Relaxed structures from a DFT study of the aqueous cleavage of the In-O bond of InCl2(H2O)-OIn(OH)2(H2O) (a cluster model of In2O3) by acid hydrolysis with H3O⁺; 3 further explicit waters, hydrolysis

They can include metastable forms and fragments. Learned potentials proposed many of the starting structures.

The products' complex (2 Cl, 15 H, 2 In and 9 O atoms, charge +1, singlet), relaxed in B3LYP-D4 in a continuum of water:
28
pbc="F F F"
O 2.125 -1.731 2.722
In 1.191 -0.819 1.173
O 1.813 1.047 0.24
O -0.358 0.402 2.242
O -0.419 -1.664 0.002
In -1.612 1.681 -1.244
O -0.466 2.277 0.38
Cl -3.847 1.095 -0.5
Cl -1.733 3.403 -2.913
O -2.56 -1.101 1.589
O 2.482 -1.829 -0.373
O 1.924 0.016 -2.244
O -0.728 -0.05 -1.99
H 1.772 -1.386 3.557
H 2.005 0.867 -0.718
H -0.522 1.206 1.664
H -1.209 -0.1 2.224
H -0.555 3.226 0.561
H 1.02 1.675 0.244
H 0.929 0.007 -2.314
H -3.116 -1.715 2.094
H -3.172 -0.536 1.079
H 3.422 -1.858 -0.13
H 2.424 -1.293 -1.209
H 2.276 0.282 -3.106
H -1.264 -1.615 0.517
H -1.252 -0.411 -2.723
H -0.57 -1.081 -0.825

The products' complex (2 Cl, 15 H, 2 In and 9 O atoms, charge +1, singlet), relaxed in B3LYP-D4 in a continuum of water:
28
pbc="F F F"
O 3.271 0.088 1.193
In 1.396 -0.81 0.29
O 0.809 1.317 0.242
O 0.281 -0.784 2.251
O -0.431 -1.601 -0.713
In -2.962 0.799 0.48
O -1.339 1.21 1.713
Cl -4.114 -1.116 1.382
Cl -4.421 2.693 0.257
O 2.329 -2.629 0.51
O 2.115 -0.333 -1.801
O 0.102 1.398 -2.357
O -2.1 0.273 -1.343
H 3.723 -0.483 1.838
H 0.571 1.585 -0.682
H -0.441 -0.083 2.199
H -0.16 -1.627 2.447
H -1.543 1.887 2.377
H -0.024 1.444 0.795
H -0.798 1.047 -2.11
H 3.138 0.942 1.639
H 1.784 -3.319 0.103
H 1.444 0.246 -2.247
H 2.208 -1.126 -2.355
H -0.032 2.129 -2.977
H -0.917 -2.232 -0.159
H -2.777 -0.019 -1.975
H -1.109 -0.896 -0.997

The reactants' complex (2 Cl, 15 H, 2 In and 9 O atoms, charge +1, singlet), relaxed in B3LYP-D4 in a continuum of water:
28
pbc="F F F"
O 0.742 -1.306 -2.511
In 0.324 0.524 -1.191
O 0.27 1.543 -3.246
O -1.752 0.182 -1.224
O 0.688 -0.747 0.504
In -0.359 -0.549 2.384
O -0.606 1.664 2.14
Cl -1.879 -0.648 4.326
Cl 1.8 -0.332 3.587
O 0.382 2.324 -0.099
O 2.573 0.753 -1.532
O -2.156 -0.858 1.065
O -0.288 -2.873 2.399
H 0.451 -1.197 -3.432
H -0.56 2.022 -3.411
H -1.994 -0.438 -1.928
H -1.537 1.938 2.164
H 0.979 2.196 -3.377
H 0.297 -2.108 -2.189
H -0.12 3.022 -0.545
H -0.231 1.993 1.226
H 1.636 -0.861 0.668
H 3.002 1.272 -0.831
H 3.063 -0.085 -1.577
H -2.05 -0.442 0.123
H -2.972 -0.495 1.443
H -0.101 -3.276 3.264
H 0.396 -3.219 1.8
